formula & symmetry & case & theory & result \\
\hline
ZrSi2 (zirconium disilicide) & Cmcm & (001) surface, 7.4 Å thick film & PBE & surface energy 1.51 J/m2 \\
B4PN3 & P-43m & - & PBEsol & density 3.317 g/cm³; mean distance to the nearest neighbour 1.660 Å; lattice constant a 3.875 Å; mean distance from N to its 4 nearest neighbours 1.638 Å; mean distance from P to its 4 nearest neighbours 1.812 Å \\
Fe2CoNi & P4/mmm & (110) surface, 8.2 Å film & PBEsol & density of states within about 0.2 eV of the Fermi level 0.812 states/eV per atom; spin polarisation near the Fermi level -62.58 %; largest spin moment on one atom 2.932 μB \\
SnGe2N4 & Imma & - & HSE06+D3(BJ) & calculated widest gap near the Fermi level 2.020 eV; calculated gap between filled and empty levels 2.020 eV \\